Computed values

At the r²SCAN+rVV10 level, the point defect Sb_Mo in La₂MoO₅ in I4/m, #87 (substituted fraction x = 1/4) shows a total spin moment m_s of the cell of 1 μB and a largest on-site spin moment of 0.213 μB. According to LDA, the point defect Pb_Al (site 3 of 5) in Ga₂Al₅Sb₇ in R3m, #160 (x_Pb = 6.67%) (remark: doubtful) has a total spin moment m_s of the cell of 0.000 μB and a largest on-site spin moment of 0.000 μB. According to HSE06, the point defect Br_S (5-fold site) in Mn₂SnS₄ in Cmmm, #65 (substituted fraction x = 1/16) (remark: doubtful) has a total spin moment m_s of the cell of 0.250 μB and a largest on-site spin moment of 4.475 μB. According to r2SCAN, the point defect Li_Si in 3C-SiC in F-43m, #216 (substituted fraction x = 1/27) (remark: doubtful: two programs disagree under PBEsol) has a total spin moment m_s of the cell of 3 μB. According to r2SCAN, the point defect P_O (site 1 of 3) in α-LaB₃O₆ (substituted fraction x = 1/36) (remark: doubtful: the cell isn't fully relaxed) has a total spin moment m_s of the cell of 1 μB and a largest on-site spin moment of 0.298 μB. At the LDA level, As substituting for O (site 4 of 5) in Bi2Se3O10 in C2/c (1 in 20) shows a total spin moment m_s of the cell of 1 μB and a largest on-site spin moment of 0.356 μB. According to PBEsol, the point defect In_Ge (site 2 of 2) in SnGe₃O₈ in C2, #5 (substituted fraction x = 1/6) has a total spin moment m_s of the cell of 1 μB and a largest on-site spin moment of 0.174 μB. At the LDA level, the point defect Mo_Hg in cinnabar (HgS) (substituted fraction x = 1/12) (remark: doubtful: the moment doesn't fit the electron count, so bands are partly filled on this k-mesh) shows a total spin moment m_s of the cell of 2.222 μB and a largest on-site spin moment of 1.618 μB. According to r2SCAN, Cu substituting for Cd (next to 4 Se) in Mg2Cd2Se3Te in Cm (1 in 8) (remark: doubtful: the moment doesn't fit the electron count, so bands are partly filled on this k-mesh) has a total spin moment m_s of the cell of 0.831 μB and a largest on-site spin moment of 0.294 μB. At the optPBE-vdW level, Ag substituting for Mo in MgMoN2 in P63/mmc (1 in 8) (remark: doubtful: the moment doesn't fit the electron count, so bands are partly filled on this k-mesh) shows a total spin moment m_s of the cell of 2.077 μB and a largest on-site spin moment of 0.280 μB. According to PBEsol, Nb substituting for Fe in FeGa3 in P42/mnm (1 in 8) (remark: doubtful: the moment doesn't fit the electron count, so bands are partly filled on this k-mesh) has a total spin moment m_s of the cell of 0.631 μB and a largest on-site spin moment of 0.300 μB. According to PBEsol+SOC, the point defect Al_Fe in Sc₂FePt in Fm-3m, #225 (substituted fraction x = 1/8) (remark: doubtful) has a total spin moment m_s of the cell of 2.133 μB. According to LDA, the point defect Rh_Ag in chalcopyrite AgAlS₂ (substituted fraction x = 1/10) has a total spin moment m_s of the cell of 2 μB and a largest on-site spin moment of 1.313 μB. At the r2SCAN level, the neutral point defect V_Cu in NbCo₄Cu in F-43m, #216 (supercell of 24 atoms) (remark: doubtful) shows a total spin moment m_s of the cell of 21.85 μB. According to MS0, the neutral point defect Bi_Se in Bi₂Se₃ in R-3c, #167 (supercell of 30 atoms) (remark: doubtful) has a total spin moment m_s of the cell of 0.121 μB and a largest on-site spin moment of 0.022 μB. At the PBEsol level, the point defect Ge_P (site 4 of 4) in GaAl₅P₄As₂ in Cm, #8 (substituted fraction x = 1/12) (remark: doubtful) shows a total spin moment m_s of the cell of 0.434 μB and a largest on-site spin moment of 0.070 μB. At the HSE06 level, the point defect S_F (4-fold site) in Tl₅F₃Br₂ in C2/m, #12 (substituted fraction x = 1/9) (remark: doubtful) shows a total spin moment m_s of the cell of 1 μB and a largest on-site spin moment of 0.254 μB. According to PBEsol, the point defect Zn_Al in AlSnO₃ in P-31m, #162 (substituted fraction x = 1/6) has a total spin moment m_s of the cell of 1 μB and a largest on-site spin moment of 0.146 μB. At the r²SCAN+D3(BJ)-ATM level, the point defect Ti_La in La₂Sn₂O₇ in Fd-3m, #227 (substituted fraction x = 1/8) shows a total spin moment m_s of the cell of 1 μB and a largest on-site spin moment of 0.734 μB. According to HSE06, the point defect O_F (site 1 of 3) in CaPdF₅ in C2/c, #15 (x_O = 5%) (remark: doubtful: a missing or small moment may come from starting with too little spin, or none) has a total spin moment m_s of the cell of 1 μB and a largest on-site spin moment of 0.672 μB. At the r2SCAN level, Sb substituting for Sn in SrSnF6 in P312 (1 in 6) shows a total spin moment m_s of the cell of 1 μB and a largest on-site spin moment of 0.238 μB. According to MS1, Ru substituting for Sn in L12 Pd3Sn in Pm-3m (1 in 8) (remark: doubtful: the moment doesn't fit the electron count, so bands are partly filled on this k-mesh) has a total spin moment m_s of the cell of 5.172 μB and a largest on-site spin moment of 2.474 μB. At the r²SCAN-L level, the point defect Bi_Ge in double perovskite MgLa₂GeO₆ (substituted fraction x = 1/7) shows a total spin moment m_s of the cell of 1 μB and a largest on-site spin moment of 0.260 μB. At the vdW-DF2 level, the point defect Cs_Ba in BaMgLaRuO₆ in I-4, #82 (substituted fraction x = 1/4) (remark: not the ground state) shows a total spin moment m_s of the cell of 11 μB and a largest on-site spin moment of 1.721 μB.